DFT results

[PBEsol ΔSCF on r2SCAN+rVV10 geometries] β-Si3N4 (0001) facet functionalized with NH2 at 6.0/nm² and NH at 6.0/nm², surface N atom (bonded to 2 H and Si, and to Hf of the adsorbate; donating an H bond to N; 0.2 Å above the adsorbate-free surface's top heavy atom) beside the adsorbed product of the step N-Hf(NMe2)3* + N2H4 → N-Hf(NMe2)2(NHNH2)* + HNMe2 (earlier: Hf(NMe2)4 binds at N-H and loses NMe2 as HNMe2), areal coverage of 0.67 per square nanometer (remark: its lab check passed, but had no case like this; the product may have lower forms): EB(N 1s) (adsorbate-free surface E_vac = 0, calibrated to one experimental line) = 402.21 eV, binding energy offset of the nitrogen 1s photoemission peak from the substrate's own peak = 1.65 eV
[HSE06 ΔSCF on r2SCAN+rVV10 geometries] amorphous SiO2 with 4.1 OH per nm², N atom (in a molecule with no bond to the surface; bonded to 2 H and C; accepting an H bond from O, donating an H bond to O) of intact adsorbed BuNH2, coverage 0.69 per nm² (remark: its lab check passed, but had no case like this; one small patch, and a learned potential made the glass; the surface is metastable, as it has a lower form): EB(N 1s) (adsorbate-free surface E_vac = 0, calibrated to one experimental line) = 405.16 eV
[HSE06 ΔSCF on r2SCAN+rVV10 geometries] bare monoclinic HfO2(-111), N atom (in C9H24HfN3; bonded to 2 C and Hf, and to Hf of the surface; one of 2 alike) of the adsorbed product of the step Hf(NEtMe)4 → Hf(NEtMe)3* + NEtMe*, coverage 0.76 per nm² (remark: its lab check passed, but had no case like this; the product may have lower forms): EB(N 1s) (adsorbate-free surface E_vac = 0, calibrated to one experimental line) = 403.38 eV
[HSE06 ΔSCF on r2SCAN+rVV10 geometries] fully H-covered Si(111) (one terminal H per top Si), N atom (in C9H24HfN3; bonded to 2 C and Hf; one of 3 alike) of the adsorbed product of the step Si-H* + Hf(NEtMe)4 → Si-Hf(NEtMe)3* + HNEtMe, areal coverage of 0.87 per square nanometer (remark: its lab check passed, but had no case like this; the product may have lower forms): EB(N 1s) (adsorbate-free surface E_vac = 0, calibrated to one experimental line) = 402.98 eV
[PBEsol ΔSCF on r2SCAN+rVV10 geometries] TiN(100) (clean surface), N atom (bonded to 3 C, and to Ti of the surface) of intact adsorbed NMe3, areal coverage of 0.86 per square nanometer (remark: its lab check passed, but had no case like this; the hole is probably overscreened in this small cell): N 1s XPS peak position on a Fermi-referenced binding-energy scale calibrated with one measured line = 401.41 eV, binding energy offset of the nitrogen 1s photoemission peak from the substrate's own peak = 3.97 eV
[PBEsol ΔSCF on r2SCAN+rVV10 geometries] Ru(0001), with a quarter layer of O in hcp hollows (2×2), N atom (bonded to 2 H and N, and to Ru of the surface) of intact adsorbed N2H4, coverage 0.99 per nm²: N 1s XPS peak position on a Fermi-referenced binding-energy scale calibrated with one measured line = 400.43 eV
[HSE06 ΔSCF on r2SCAN+rVV10 geometries] AlN(10-10) (clean surface), surface N atom (bonded to 3 Al, and to Al of the adsorbate; level with the adsorbate-free surface's top heavy atom; one of 2 alike) beside reacted AlCl3 (split into AlCl2 (on Al and N) and Cl (on Al)), areal coverage of 1.08 per square nanometer (remark: its lab check passed, but had no case like this; other products may be lower): EB(N 1s) (adsorbate-free surface E_vac = 0, calibrated to one experimental line) = 401.50 eV, binding energy offset of the nitrogen 1s photoemission peak from the substrate's own peak = 0.38 eV
[r2SCAN ΔSCF on r2SCAN+rVV10 geometries] bare GaN(10-10), surface N atom (bonded to H and 3 Ga; level with the adsorbate-free surface's top heavy atom) beside reacted MeOH (split into CH3O (on Ga) and H (on N)), coverage 1.01 per nm² (remark: its lab check passed, but had no case like this; other products may be lower): EB(N 1s) (adsorbate-free surface E_vac = 0, calibrated to one experimental line) = 402.56 eV, binding energy offset of the nitrogen 1s photoemission peak from the substrate's own peak = 0.77 eV, initial-state N 1s chemical shift referenced to the substrate signal = 0.01 eV, ΔBE_final(N 1s) vs. substrate peak = 0.76 eV
[PBEsol ΔSCF on r2SCAN+rVV10 geometries] pristine tungsten (110) substrate, N atom (bonded to 2 C, and to W of the surface) of intact adsorbed 1,2,4-triazole, areal coverage of 0.88 per square nanometer (remark: its lab check passed, but had no case like this): N 1s XPS peak position on a Fermi-referenced binding-energy scale calibrated with one measured line = 398.36 eV
[PBEsol ΔSCF on r2SCAN+rVV10 geometries] bare rutile TiO2(110), N atom (in C6H18HfN3; bonded to 2 C and Hf, and to Ti of the surface) of the adsorbed product of the step Hf(NMe2)4 → Hf(NMe2)3* + NMe2*, coverage 0.87 per nm² (remark: its lab check passed, but had no case like this; the product may have lower forms): EB(N 1s) (adsorbate-free surface E_vac = 0, calibrated to one experimental line) = 404.02 eV
[r2SCAN ΔSCF on r2SCAN+rVV10 geometries] O-covered Ir(111) (0.25 ML, fcc sites, 2×2), N atom (bonded to O of the surface) of reacted NF3 (split into NO (with O from the slab, with no bond to the surface) and 3 × F (on Ir)), areal coverage of 0.98 per square nanometer (remark: its lab check passed, but had no case like this; other products may be lower): N 1s XPS peak position on a Fermi-referenced binding-energy scale calibrated with one measured line = 400.79 eV
[RPBE ΔSCF on r2SCAN+rVV10 geometries] RuAl(110) (clean surface), N atom (bonded to 2 Ru and Al of the surface) of reacted NF3 (split into N (on Al and Ru) and 3 × F (on Al and Ru)), areal coverage of 1.00 per square nanometer (remark: its lab check passed, but had no case like this; other products may be lower): N 1s XPS peak position on a Fermi-referenced binding-energy scale calibrated with one measured line = 397.05 eV